Calculated properties

| Compound | System | Method | Remark | Maximum magnitude of the restoring force acting on the outgoing SF₂ [eV/Å] | Vertical displacement of SF₂ at maximum force [angstrom] | off-normal angle of the SF₂ trajectory as it gets clear of the surface [degrees] | E_trans,∥(SF₂) on clearing the surface [eV] | Internal kinetic energy E_kin,int of SF₂ on clearing the surface [eV] | Slab kinetic energy as SF₂ clears the surface [eV] |
|---|---|---|---|---|---|---|---|---|---|
| F-dosed single-layer MoS₂, 1.4 F per nm² | recoil ejection of SF2 from the surface, individual trajectory after a 2.554 eV surface-normal kick toward the vacuum on SF₂ as a whole, linked to the slab by 3 S–Mo bonds, its S located 1.35 Å below the uppermost atom, 1.40 nm² cell at 0 K | r2SCAN molecular dynamics | may be off, as the trajectory didn't conserve energy well | 3.99 | 0.610 | 5 | 0.00 | 0.10 | 0.38 |